Computed values

When the AlGaN$_{2}$(000$\bar{1}$)/yttrium monotelluride interface is calculated with r²SCAN, the interface energy E$_{int}$ is 0.24 J/m2. We ran r2SCAN with hybrid band edges on amorphous Hf0.6Ga0.4O1.31N0.33 on SiGe3 (remark: a learned potential made the glass; this method failed its lab check) and found that its ΔE$_{c}$ (Hf$_{0.6}$Ga$_{0.4}$O$_{1.31}$N$_{0.33}$ relative to SiGe$_{3}$) is 1.472 eV and its ΔE$_{v}$ (SiGe$_{3}$ relative to Hf$_{0.6}$Ga$_{0.4}$O$_{1.31}$N$_{0.33}$) is 2.472 eV. We ran r²SCAN on the crystalline Au$_{3}$Ir–a-Al$_{2}$O$_{3}$ interface, with 2 interfacial O atoms per nm² (remark: a learned potential made the glass) and found that its vacuum work function of the separated metal slab is 5.870 eV and its W$_{sep}$ (unrelaxed) is 1.464 J/m2. We ran r2SCAN+rVV10 with HSE06 band edges on F-43m CdTe(110) on P-3m1 Er2O2Se(0001) (remark: 4f levels left out) and found that its ΔE$_{v}$ (CdTe relative to Er$_{2}$O$_{2}$Se) is -0.24 eV and its ΔE$_{c}$ (CdTe relative to Er$_{2}$O$_{2}$Se) is -1.92 eV. When a Ga$_{0.625}$In$_{0.375}$As/GaSb$_{0.5625}$As$_{0.4375}$ heterostructure, pseudomorphic on InP(001) is calculated with HSE06+SOC, the ΔE$_{c}$ (GaSb0.5625As0.4375 relative to Ga0.625In0.375As) is 0.476 eV, the ΔE$_{v}$ (Ga0.625In0.375As relative to GaSb0.5625As0.4375) is -0.385 eV, the theoretical bandgap of Ga0.625In0.375As is 0.602 eV and the theoretical bandgap of GaSb0.5625As0.4375 is 0.693 eV. When a CoPt(100) (P4/mmm) contact on hafnium triselenide (001) (P2$_{1}$/m) is calculated with r2SCAN+rVV10 with HSE06 band edges (remark: this method failed a lab check: a barrier's change between two metals on one substrate), the n-type barrier height is 0.16 eV and the p-type barrier height is 0.66 eV. We ran HSE06 on the zinc germanium arsenide (110) (I$\bar{4}$2d)/zinc tin phosphide (110) (I$\bar{4}$2d) interface (remark: not checked against measurements) and found that its ΔE$_{v}$ (ZnGeAs$_{2}$ relative to ZnSnP$_{2}$) is 0.40 eV and its ΔE$_{c}$ (ZnGeAs$_{2}$ relative to ZnSnP$_{2}$) is -0.27 eV. When Cs$_{2}$PtC$_{2}$(10$\bar{1}$0) (P$\bar{3}$m1) on a sodium lutetium sulfide (10$\bar{1}$1) (R$\bar{3}$m) substrate is calculated with r2SCAN+rVV10, the work of separation is 0.47 J/m2, the shortest distance across the interface is 2.42 angstrom and the interface dipole is -1.06 eV. We ran r2SCAN+rVV10 on F-43m AlSb(110) on F-43m CdSe(110) and found that its ΔE$_{v}$ (AlSb relative to CdSe) is 1.15 eV. When (101)-oriented NiGe contact on (111)-oriented germanium, with arsenic substituted for germanium at the interface (1.79×10¹⁴ atoms/cm²) is calculated with r²SCAN (remark: a lone dopant may differ; an idealized interface; this method failed its lab check), the Φ$_{Bn}$ is 0.27 eV and the φ$_{B}$,p is 0.09 eV. When Pbca HfO2(010) on P42/nmc ZrO2(001) is calculated with r2SCAN+rVV10 with HSE06 band edges, the ΔE$_{v}$ (HfO$_{2}$ relative to ZrO$_{2}$) is 0.23 eV and the ΔE$_{c}$ (HfO$_{2}$ relative to ZrO$_{2}$) is 0.54 eV. We ran r²SCAN on the InAlP$_{2}$(001)/ruthenium interface and found that its interface energy E$_{int}$ is 0.82 J/m2. When cesium oxide (0001) (R$\bar{3}$m) on an indium monoselenide (0001) (P$\bar{6}$m2) substrate is calculated with r2SCAN+rVV10, the work of separation is 0.40 J/m2, the shortest distance across the interface is 3.95 angstrom and the interface dipole is -2.50 eV. When a trinickel phosphide (110) (I$\bar{4}$) contact on beryllium sulfide (110) (F$\bar{4}$3m) is calculated with r2SCAN+rVV10 with HSE06 band edges (remark: this method failed a lab check: a barrier's change between two metals on one substrate), the n-type barrier height is 1.74 eV and the p-type barrier height is 2.34 eV. When amorphous BaTiO3 on GaN is calculated with r2SCAN with hybrid band edges (remark: a learned potential made the glass; this method failed a lab check: barrier for electrons), the ΔE$_{c}$ (BaTiO$_{3}$ relative to GaN) is 1.904 eV. When Fd-3m LaNi2(100) on P43212 ZnP2(001) is calculated with r2SCAN+rVV10 with HSE06 band edges (remark: this method failed a lab check: a barrier's change between two metals on one substrate), the n-type barrier height is 0.74 eV and the p-type barrier height is 1.39 eV. We ran r2SCAN+rVV10 on the beryllium sulfide (110) (F$\bar{4}$3m)/boron arsenide (110) (F$\bar{4}$3m) interface and found that its ΔE$_{v}$ (BeS relative to BAs) is -2.41 eV. When the crystalline NbTiN$_{2}$–a-Al$_{2}$O$_{3}$ interface is calculated with r2SCAN with HSE06 band edges (remark: a learned potential made the glass; doubtful), the p-type barrier height is 4.889 eV. When the gallium arsenide (001)/Y$_{2}$Au interface is calculated with r²SCAN, the interface energy E$_{int}$ is -1.55 J/m2. When the rubidium auride (100) (Pm$\bar{3}$m)/calcium hydride chloride (001) (P4/nmm) interface is calculated with r2SCAN+rVV10 with HSE06 band edges, the ΔE$_{v}$ (RbAu relative to CaHCl) is 2.57 eV and the ΔE$_{c}$ (RbAu relative to CaHCl) is -2.18 eV. We ran r2SCAN+rVV10 with HSE06 band edges on the Sr$_{2}$PdO$_{3}$(101) (Immm)/barium tritelluride (100) (P$\bar{4}$2$_{1}$m) interface and found that its ΔE$_{v}$ (Sr$_{2}$PdO$_{3}$ relative to BaTe$_{3}$) is 0.25 eV and its ΔE$_{c}$ (Sr$_{2}$PdO$_{3}$ relative to BaTe$_{3}$) is 0.90 eV. We ran r2SCAN+rVV10 on molybdenum disilicide (001) (I4/mmm) on a sodium iodide (100) (Fm$\bar{3}$m) substrate (remark: this method failed a lab check: work of separation) and found that its work of separation is 0.47 J/m2. When boron nitride (110) (F$\bar{4}$3m) on a beryllium sulfide (110) (F$\bar{4}$3m) substrate is calculated with r2SCAN+rVV10, the work of separation is 1.12 J/m2, the shortest distance across the interface is 1.73 angstrom and the interface dipole is 0.32 eV. When barium fluoride (111) (Fm$\bar{3}$m) on a ruthenium aluminide (111) (Pm$\bar{3}$m) substrate is calculated with r2SCAN+rVV10 (remark: an idealized interface; this method failed its lab check), the clamped-ion inverse interface capacitance is -2.8 m²/F and the EOT adder in the frozen-ion approximation is -1.0 angstrom. When bilayer BiS2 is calculated with r2SCAN+rVV10, the work of separation is 0.373 J/m2, the interlayer shear stiffness is 19.8 GPa/nm and the interlayer gap between outermost atomic planes is 1.800 angstrom. When Ni(111) on Si2N2O(110) (sinoite structure) is calculated with r2SCAN+rVV10 (remark: this method failed its lab check), the work of separation is 2.07 J/m2, the work of adhesion (limited to the metal's work of cohesion) is 2.07 J/m2 and the θ$_{c}$ is 99 degrees. When a-Sc$_{2}$O$_{3}$ on top of germanium is calculated with r2SCAN with hybrid band edges (remark: a learned potential made the glass; this method failed its lab check), the ΔE$_{c}$ (Sc$_{2}$O$_{3}$ relative to Ge) is 2.438 eV and the ΔE$_{v}$ (Ge relative to Sc$_{2}$O$_{3}$) is 2.721 eV. We ran r2SCAN+rVV10 with HSE06 band edges on a Ni$_{3}$Sn$_{4}$(001) (C2/m) contact on lithium orthotantalate (001) (C2/c) (remark: this method failed a lab check: a barrier's change between two metals on one substrate) and found that its n-type barrier height is 1.98 eV and its p-type barrier height is 4.17 eV. We ran r2SCAN+rVV10 with HSE06 band edges on single-layer bismuth selenide contacted by thallium(10$\bar{1}$0) (remark: this method failed a lab check: a barrier's change between two contacts, against spectra) and found that its p-type barrier height is 1.807 eV. We ran r2SCAN with HSE06 band edges on crystalline Ir on amorphous Al2O3 with 7 O/nm² between them (remark: a learned potential made the glass; doubtful) and found that its p-type barrier height is 2.225 eV. We ran r²SCAN on the Li interstitial at the interface between GaP and the Si(001) substrate (0.84×10¹⁴ atoms/cm²) and found that its impurity energy at the interface relative to the Si interior is 0.02 eV and its energy of segregation to the interface from within GaP is -0.35 eV. When the cadmium selenide (110) (F$\bar{4}$3m)/gadolinium gallium garnet (110) (Ia$\bar{3}$d) interface is calculated with r2SCAN+rVV10 with HSE06 band edges (remark: 4f levels left out), the ΔE$_{v}$ (CdSe relative to Gd$_{3}$Ga$_{5}$O$_{12}$) is 2.13 eV and the ΔE$_{c}$ (CdSe relative to Gd$_{3}$Ga$_{5}$O$_{12}$) is -1.68 eV.